At the transition-state theory on r2SCAN+rVV10 with PBEsol's prefactor level, an O adatom on W(211) (remark: this method missed its lab check on barriers; the program warned about an electronic state; the slab's magnetism may be an artefact) shows a rate per path of hopping in the easiest direction (25 °C) of 4.6e-05 s⁻¹, a rate per path of hopping in the easiest direction (100 °C) of 0.14 s⁻¹, a rate per path of hopping in the easiest direction (250 °C) of 1400 s⁻¹ and a rate per path of hopping in the easiest direction (400 °C) of 220000 s⁻¹.
According to transition-state theory on r2SCAN+rVV10, a single Al adatom on Mo(110) under 1.5% of biaxial compression (remark: not checked against measurements) has a rate per path of hopping in the easiest direction (25 °C) of 19000 s⁻¹, a rate per path of hopping in the easiest direction (100 °C) of 920000 s⁻¹, a rate per path of hopping in the easiest direction (250 °C) of 7.6e+07 s⁻¹ and a rate per path of hopping in the easiest direction (400 °C) of 8.7e+08 s⁻¹.
At the transition-state theory on RPBE with r2SCAN+rVV10's prefactor level, a single Pd adatom on uncoated ZrN(100) (remark: the same calculation in r2SCAN+rVV10 missed its lab check on barriers; the program warned about an electronic state; only a scale, as the barrier is under 3 kT) shows a rate per path of hopping in the easiest direction (25 °C) of 8.5e+10 s⁻¹, a rate per path of hopping in the easiest direction (100 °C) of 1.4e+11 s⁻¹, a rate per path of hopping in the easiest direction (250 °C) of 2.5e+11 s⁻¹ and a rate per path of hopping in the easiest direction (400 °C) of 3.4e+11 s⁻¹.
According to transition-state theory on PBEsol with r2SCAN+rVV10's prefactor, a lone Al atom adsorbed on Cu(110) with both in-plane lattice constants expanded by 1.5% (remark: not checked against measurements) has a rate per path of hopping in the easiest direction (25 °C) of 1.2e+09 s⁻¹, a rate per path of hopping in the easiest direction (100 °C) of 6.1e+09 s⁻¹, a rate per path of hopping in the easiest direction (250 °C) of 3.7e+10 s⁻¹ and a rate per path of hopping in the easiest direction (400 °C) of 1e+11 s⁻¹.
At the transition-state theory on r2SCAN+rVV10 level, an isolated Co adatom on clean β-Si3N4(0001) (remark: this method missed its lab check on barriers; the adatom is metastable, as it's lower once it enters or rearranges the surface; assumes that the spin changes freely along the path; the surface is metastable, as it has a lower form) shows a rate per path of hopping in the easiest direction (25 °C) of 4.4e-09 s⁻¹, a rate per path of hopping in the easiest direction (100 °C) of 7.3e-05 s⁻¹, a rate per path of hopping in the easiest direction (250 °C) of 4.7 s⁻¹ and a rate per path of hopping in the easiest direction (400 °C) of 2200 s⁻¹.
According to transition-state theory on PBEsol, a F adatom on Ru(10-10) (remark: the same calculation in r2SCAN+rVV10 missed its lab check on barriers; only a scale, as the barrier is under 3 kT) has a rate per path of hopping in the easiest direction (250 °C) of 4.5e+11 s⁻¹ and a rate per path of hopping in the easiest direction (400 °C) of 8e+11 s⁻¹.
According to transition-state theory on HSE06//r2SCAN+rVV10 with r2SCAN+rVV10's prefactor, an isolated V adatom on single-layer WS2 (remark: the same calculation in r2SCAN+rVV10 missed its lab check on barriers) has a rate per path of hopping in the easiest direction (25 °C) of 870000 s⁻¹, a rate per path of hopping in the easiest direction (100 °C) of 2.3e+07 s⁻¹, a rate per path of hopping in the easiest direction (250 °C) of 9.5e+08 s⁻¹ and a rate per path of hopping in the easiest direction (400 °C) of 7.5e+09 s⁻¹.
At the transition-state theory on PBEsol with r2SCAN+rVV10's prefactor level, a lone Al atom adsorbed on Ag(111) with both in-plane lattice constants expanded by 1.5% (remark: not checked against measurements; only a scale, as the barrier is under 3 kT) shows a rate per path of hopping in the easiest direction (25 °C) of 2.2e+11 s⁻¹, a rate per path of hopping in the easiest direction (100 °C) of 3.6e+11 s⁻¹, a rate per path of hopping in the easiest direction (250 °C) of 6.5e+11 s⁻¹ and a rate per path of hopping in the easiest direction (400 °C) of 8.9e+11 s⁻¹.
At the transition-state theory on r2SCAN+rVV10 with PBEsol's prefactor level, a Cl adatom on Rh(111) (remark: this method missed its lab check on barriers; the slab's magnetism may be an artefact; only a scale, as the barrier is under 3 kT) shows a rate per path of hopping in the easiest direction (400 °C) of 2.4e+11 s⁻¹.
At the transition-state theory on RPBE with r2SCAN+rVV10's prefactor level, a single Zr adatom on TiN(111), with a full layer of O in the places of the next N (remark: the same calculation in r2SCAN+rVV10 missed its lab check on barriers; an idealized termination) shows a rate per path of hopping in the easiest direction (25 °C) of 1e-06 s⁻¹, a rate per path of hopping in the easiest direction (100 °C) of 0.0059 s⁻¹, a rate per path of hopping in the easiest direction (250 °C) of 120 s⁻¹ and a rate per path of hopping in the easiest direction (400 °C) of 27000 s⁻¹.
At the transition-state theory on r2SCAN+rVV10 with rev-vdW-DF2's prefactor level, a single O adatom on bare RuAl(110) (remark: this method missed its lab check on barriers; the slab's magnetism may be an artefact) shows a rate per path of hopping in the easiest direction (25 °C) of 2.5 s⁻¹, a rate per path of hopping in the easiest direction (100 °C) of 830 s⁻¹, a rate per path of hopping in the easiest direction (250 °C) of 630000 s⁻¹ and a rate per path of hopping in the easiest direction (400 °C) of 2.5e+07 s⁻¹.
At the transition-state theory on r2SCAN+rVV10 level, a single F adatom on uncoated GaAs(110) (remark: this method missed its lab check on barriers; the prefactor is assumed, and may be tenfold off) shows a rate per path of hopping in the easiest direction (25 °C) of 0.011 s⁻¹, a rate per path of hopping in the easiest direction (100 °C) of 11 s⁻¹, a rate per path of hopping in the easiest direction (250 °C) of 28000 s⁻¹ and a rate per path of hopping in the easiest direction (400 °C) of 2.2e+06 s⁻¹.
According to transition-state theory on PBEsol, a lone Ag atom adsorbed on Pt(111) with both in-plane lattice constants expanded by 1.5% (remark: not checked against measurements) has a rate per path of hopping in the easiest direction (25 °C) of 6.4e+09 s⁻¹, a rate per path of hopping in the easiest direction (100 °C) of 1.9e+10 s⁻¹ and a rate per path of hopping in the easiest direction (250 °C) of 7e+10 s⁻¹.
At the transition-state theory on PBEsol with r2SCAN+rVV10's prefactor level, a lone Al atom adsorbed on Ta(110) with both in-plane lattice constants expanded by 3% (remark: not checked against measurements) shows a rate per path of hopping in the easiest direction (25 °C) of 22000 s⁻¹, a rate per path of hopping in the easiest direction (100 °C) of 1.1e+06 s⁻¹, a rate per path of hopping in the easiest direction (250 °C) of 8.8e+07 s⁻¹ and a rate per path of hopping in the easiest direction (400 °C) of 1e+09 s⁻¹.
According to transition-state theory on PBEsol with r2SCAN+rVV10's prefactor, Al on 1L 1T-SnS2 (one adsorbed atom) (remark: the same calculation in r2SCAN+rVV10 missed its lab check on barriers) has a rate per path of hopping in the easiest direction (25 °C) of 3.9e-08 s⁻¹, a rate per path of hopping in the easiest direction (100 °C) of 0.00059 s⁻¹, a rate per path of hopping in the easiest direction (250 °C) of 36 s⁻¹ and a rate per path of hopping in the easiest direction (400 °C) of 16000 s⁻¹.
At the transition-state theory on PBEsol with r2SCAN+rVV10's prefactor level, a single Ga adatom on Si(111), with one H on each top Si atom (remark: the same calculation in r2SCAN+rVV10 missed its lab check on barriers; only a scale, as the barrier is under 3 kT) shows a rate per path of hopping in the easiest direction (250 °C) of 1e+11 s⁻¹ and a rate per path of hopping in the easiest direction (400 °C) of 1.9e+11 s⁻¹.